DFT results

crystal; space group; system; theory; remark; result
gaseous InMe(PH3); -; name: methyl(phosphine)indium; ωB97M-V//ωB97X-D3(BJ); -; "C 2p share of the orbital emptied by vertical ionization 34 %; In 5s share of the orbital emptied by vertical ionization 30 %; In 5p share of the orbital emptied by vertical ionization 24 %; share of the orbital emptied by vertical ionization that lies outside the free atoms' occupied shells 5 %; root-mean-square radius of the orbital emptied by vertical ionization 2.0 Å"
α-quartz SiO2(0001) with 9.7 Q2 silanols (OH groups) per nm²; -; etch step (*O)2Si(OH)2 + HF(g) + HF(g) → (*O)SiF(OH)2 + *OH + HF(g) (HF breaking the Si-O back bond, with a second HF as the proton's relay), periodic surface cell, 1.44 nm² in area; r²SCAN+rVV10; "this method missed its lab check on barriers; a higher saddle may lie on the way; a lower path may exist; the saddle covers only a later part of the step; the saddle covers only part of the step"; reverse barrier (from the adsorbed products) 0.71 eV
clean Si0.5Ge0.5(001)-2×1; -; "band of the Si-Si stretch of SiH bonded to two Cl and Si (mixed with the motion of the slab's own bonds; symmetric Si-Cl stretch of Cl bonded to Si; one mode per cell) at the reacting site after the step SiH2Cl2(g) → SiHCl2* + H* (at the two atoms of one dimer (bare Si and bare Si)), computational cell 2.5 nm² in area"; DFT (PBEsol); the product may have lower forms; harmonic wavenumber 436 cm-1
protonolysis reaction WCl6(g) + HCOOH(g) → W(HCOO)Cl5(g) + HCl(g); -; -; transition-state theory with Eckart tunneling on PBE0-D3(BJ)//ωB97X-D3(BJ); "the same calculation in ωB97M-V missed its lab check on rates; part of the path wasn't followed, so the barrier may be higher"; "log10 of the rate constant in cm³ molecule⁻¹ s⁻¹ (100 °C, high-pressure limit) -27.6; log10 of the rate constant in cm³ molecule⁻¹ s⁻¹ (200 °C, high-pressure limit) -24.8; log10 of the rate constant in cm³ molecule⁻¹ s⁻¹ (300 °C, high-pressure limit) -22.9; log10 of the rate constant in cm³ molecule⁻¹ s⁻¹ (400 °C, high-pressure limit) -21.5"
chlorine-covered 2×1 silicon (001) surface; -; band of the Ge-Cl stretch of Cl bonded to Ge (one mode per cell) at the reacting site before the step GeH4(g) + Cl* → GeH3* + HCl(g) (at a surface Ge atom next to Si), computational cell 2.4 nm² in area; DFT (PBEsol); "not checked against measurements; rough, from few k-points"; infrared intensity (per cell, summed over both in-plane directions) 16 km/mol
Zn_Sn point defect in suspended monolayer SnO; -; -; r²SCAN+rVV10+SOC; such values missed their lab check; "transition level above valence band (0/-1) 2.88 eV; transition level below conduction band (0/-1) 0.53 eV; transition level relative to the vacuum level (0/-1) -2.98 eV"
Ru_4 cluster on TiN(111) with O at 100% of the next-layer N sites; -; lowest-energy geometry found, no chemical reaction with the support; RPBE; "the same calculation in r2SCAN+rVV10 missed its lab check; rests on an intact structure that is metastable against reacting with the surface; an idealized termination"; energy to split into adsorbed clusters of 2 and 2 atoms 3.76 eV
the gas-phase reaction HfEt4 + H2O → HfEt3(OH) + C2H6; -; -; r²SCAN-D4//PBE0-D3(BJ); not checked against measurements; reaction enthalpy at 298 K -197.3 kJ/mol
Ru(0001) (clean surface); -; "reaction Ru(EtCp)2 → C14H17Ru* + H* (by C-H scission; Ru(EtCp)2 = bis(ethylcyclopentadienyl)ruthenium) at a full inhibitor layer of HCOOH (bound by HCOOH → CHO2* + ½ H2; 7.6 per nm²), in-plane cell area 1.57 nm², pressure of the gas 10 Pa"; transition-state theory on optB88-vdW//r²SCAN+rVV10; "not checked against measurements; from a constrained structure, not a true saddle; the final products' energy is unknown; with estimated vibrations"; "log10 of the net rate per site in s⁻¹, ignoring competing reactions (150 °C) -29.2; log10 of the net rate per site in s⁻¹, ignoring competing reactions (250 °C) -24.0; log10 of the net rate per site in s⁻¹, ignoring competing reactions (350 °C) -20.3"
Sb_Mo in free-standing monolayer 2H-MoTe2; -; -; HSE06 hybrid DFT; "a lower bound, as the guest's own compounds aren't counted; not checked against measurements"; "formation energy when neutral (Mo-rich, with Sb from solid Sb) 3.67 eV; formation energy when neutral (Te-rich, with Sb from solid Sb) 2.67 eV"
amorphous gallium zinc oxide with an atomic Ga:Zn ratio of 1:2; -; "O atom (bonded to 1 Ga and 3 Zn; 2.92 Å from the defect) at interstitial H (charge -1; as H on metal; nearest metals Zn at 1.6 Å, Zn at 1.6 Å, Zn at 2.6 Å, Zn at 2.8 Å and Zn at 3.5 Å)"; HSE06 on r²SCAN geometries; "such values missed their lab check; a learned potential made the glass; usually not the lowest form at this charge; includes a lasting rearrangement of the glass; the sign means little, as η is near 1"; quadrupole coupling C_Q of ¹⁷O -2.86 MHz
gaseous MnCl2⁺; -; cation of: manganese dichloride; ωB97M-V//ωB97X-D3(BJ); -; ground-state spin multiplicity 5
RhF3 adsorbed on Si-terminated MnP-type RhSi(011) (axes b < a < c); -; -; rev-vdW-DF2; -; "shortest bond from adsorbate Rh to surface Si 2.49 Å; shortest bond from adsorbate Rh to surface Rh 2.79 Å; shortest bond from adsorbate F to surface Si 1.71 Å; longest Rh-F bond length within the adsorbate 2.12 Å"
the product complex of the gas-phase ligand exchange SiCl(CH3)3 + AlH3 → SiH(CH3)3 + AlH2Cl; -; singlet; PBE0-D3(BJ)//ωB97X-D3(BJ); not checked against measurements; enthalpy at 298 K relative to the separated reactants -97.4 kJ/mol
NiSi2 (nickel disilicide); Fm-3m, no. 225; freestanding 0.62-nm-thick (111)-oriented thin film, 6-atomic-layer slab, Si-terminated on both sides, unrelaxed spacing of 0.78 Å to the subsurface Ni layer, ordered Cl adlayer of 8 atoms/nm² on the top surface; RPBE on rescaled r²SCAN geometries; -; density of states at the Fermi level (per atom of the conductor) 0.527 states/(eV atom)
gas-phase addition of H2O to CrO2Cl2 to form CrO(OH)2Cl2; -; -; ωB97M-V//ωB97X-D3(BJ); -; "Eckart tunneling factor at the highest transition state (100 °C) 3.6; Eckart tunneling factor at the highest transition state (200 °C) 2.1; Eckart tunneling factor at the highest transition state (300 °C) 1.7; Eckart tunneling factor at the highest transition state (400 °C) 1.4"
surface-hydroxylated α-Al2O3(0001) with bridge-bonded OH at an areal density of 15.3 nm⁻²; -; band of the symmetric C-H stretch of CH3 bonded to C (2 modes per cell) at the reacting site after the step O-H* + Hf(MeCp)2Me(OMe) → O-Hf(MeCp)2(OMe)* + CH4, computational cell 1.4 nm² in area; rev-vdW-DF2; "such values missed their lab check in r2SCAN+rVV10; the product may have lower forms"; harmonic wavenumber (intensity-weighted mean) 2918 cm-1
a-In–Ga–Zn–O with cation ratio In:Ga:Zn = 1:2:1; -; "Zn atom (bonded to 4 O; to 5 O without the defect; 2.77 Å from the defect) at interstitial H (charge +1; as a hydroxyl; nearest metals Zn at 2.3 Å, Ga at 2.5 Å, In at 2.7 Å, Zn at 2.8 Å and Ga at 3.0 Å)"; LAK on r²SCAN geometries; "such values missed their lab check; a learned potential made the glass; includes a lasting rearrangement of the glass"; quadrupole coupling C_Q of ⁶⁷Zn 34.9 MHz
MgCp2 adsorbed on bare amorphous InGaZnO4; -; coverage 0.86 per nm², reacted: split into MgC5H5 (on O and Zn) and C5H5 (on In), 5 Mg-C bonds opened; RPBE-D3//r²SCAN+rVV10; "not checked against measurements; one small patch, and a learned potential made the glass; other products may be lower"; reactive adsorption energy from the gas (negative if exothermic) -3.12 eV
a-In–Ga–Zn–O with cation ratio In:Ga:Zn = 2:2:1; -; "Ga atom (bonded to 4 O; 2.87 Å from the defect) at interstitial H (charge +1; as a hydroxyl; nearest metals Ga at 2.4 Å, Zn at 2.5 Å, Ga at 2.5 Å, Ga at 2.8 Å and In at 2.9 Å)"; r2SCAN meta-GGA; "such values missed their lab check; a learned potential made the glass; includes a lasting rearrangement of the glass"; "quadrupole coupling C_Q of ⁷¹Ga 10.9 MHz; field-gradient asymmetry η 0.75"
polar orthorhombic (Pca21) Hf0.5Zr0.5O2 with La on 6.25% of the cation sites and compensating vacancies on 1.56% of the O sites; -; (001) film at -2% biaxial strain, one quasi-random Hf15Zr15La2O63 cell, uniform polarization reversal with oxygen crossing the cation planes, through Pbcm; r2SCAN meta-GGA; not checked against measurements; "switching barrier 136.1 meV per formula unit; energy of the reversed state relative to the start, with the dopants left in place 4.7 meV per formula unit; spontaneous polarization (half the charge switched along c) 65.0 μC/cm²"
alpha-gallium mononitride; -; V_{Ga} defect, charge 0, spin 3/2, about C3v symmetry, nucleus: Ga with 4 N at 1.94 to 1.95 Å, 4.41 Å from the atom with the most spin, mean of 6 alike; r²SCAN on HSE06 geometries; "the isotropic part lacks core polarization; in a test radical the isotropic part was over 25% off the all-electron value"; "isotropic ⁶⁹Ga hyperfine coupling a -2.97 MHz; axial ⁶⁹Ga hyperfine coupling b (A∥ = a + 2b) 0.23 MHz"
gaseous TaPhF4; -; name: tetrafluoro(phenyl)tantalum; binary-encounter-Bethe (BEB) theory on Hartree-Fock orbitals with an ωB97M-V threshold; "not checked against measurements; Hartree-Fock's electronic state may differ from DFT's"; "total electron-impact ionization cross section at 10 eV 0.0475 Å²; total electron-impact ionization cross section at 12 eV 0.645 Å²; total electron-impact ionization cross section at 15 eV 1.72 Å²; total electron-impact ionization cross section at 20 eV 4.40 Å²; total electron-impact ionization cross section at 30 eV 10.1 Å²; total electron-impact ionization cross section at 50 eV 15.7 Å²"
SiBr4 adsorbed on fluorinated monoclinic HfO2(-111), with 18.3 F per nm²; -; coverage 0.76 per nm², intact; r²SCAN+rVV10; "not checked against measurements; the surface is metastable, as it has a lower form"; adsorption energy (negative if bound) -0.52 eV